First-principles data

formula; space group; case; method; remark; result
Mg3Sc3Rh2; P-62m; neutral Sc vacancy, 24-atom cell; rev-vdW-DF2; -; density of states within about 0.4 eV of the Fermi level 0.727 states/eV per atom
monoclinic Sc5TiAs6; C2/m; (010) surface plane, thickness t = 17.0 Å; BEEF-vdW; -; work function 4.06 eV
monoclinic Ga12TeSe5S4; P2/m; -; PBEsol; -; "density 5.683 g/cm³; mean distance to the nearest neighbour 2.631 Å; lattice constant a 6.575 Å; lattice constant b 3.789 Å; lattice constant c 17.60 Å; β of the conventional cell 97.44 °"
hexagonal hafnium diboride; -; substitutional Pd impurity at the Hf site (Pd_Hf), 1/8 substitution; PBEsol+DMFT; -; "largest lasting moment of a d shell in the paramagnet 0.025 μB; largest instantaneous moment of a d shell 0.901 μB"
CaLaPdAg; Pm; -; PBEsol; -; volume 25.0 Å³/atom
monoclinic TaSn3Te5SSe2; Pm; -; r2SCAN+rVV10; -; "reflectance at 589 nm 35.44 %; refractive index at 589 nm 2.864; extinction coefficient at 589 nm 1.678; refractive index at 193 nm 1.261; extinction coefficient at 193 nm 2.224"
tetragonal TaMo; P4/nmm; (100) surface plane, thickness t = 6.4 Å; HSE12s; -; theoretical band gap 0.00 eV
NiAu; -; (001)-oriented film, thickness ≈ 14 Å, Pd substituted for the outermost Au; PBEsol+DMFT; -; "largest lasting moment of a d shell in the paramagnet 0.598 μB; largest instantaneous moment of a d shell 1.049 μB; mass enhancement of the quasiparticles 2.833"
PtPd2Au; R-3m; (10-10) surface, 8.0 Å film; r2SCAN+SOC; -; work function 5.21 eV
La6SnP2Se3; P-1; S substituting for Se (site 1 of 2), 1 in 9; PBEsol; -; substitution energy -0.36 eV
monoclinic Al3GaTe10; Cm; -; rev-vdW-DF2; -; energy of mixing from Ga2Te5 and Al2Te5 in the Cmc21 structure -0.332 meV/atom
cubic Cs2NaTiF6; Fm-3m; -; SevenNet-l3i5 (machine-learned potential); -; lowest optical phonon at the zone centre (negative if imaginary) -36.01 cm⁻¹
rhombohedral LaHCl2; R3m; 2D slab, layer number N = 1; optB88-vdW; doubtful: it includes the strain energy of another functional's geometry; formation energy -2.05 eV/atom
trigonal TaTi2SiC4; P3m1; substitutional B impurity at the C site (B_C) (next to 3 Si and 1 Ta), 1/16 substitution; vdW-DF-cx; -; density of states within about 0.4 eV of the Fermi level 0.246 states/eV per atom
tetragonal HfAgGe2; P4/nmm; (101) surface plane, thickness t = 7.1 Å; r2SCAN; -; theoretical band gap 0.00 eV
tetragonal Sr2PtNSb; P4/mmm; substitutional Ca impurity at the Sr site (Ca_Sr), 1/12 substitution; mBEEF; -; density of states within about 0.4 eV of the Fermi level 0.264 states/eV per atom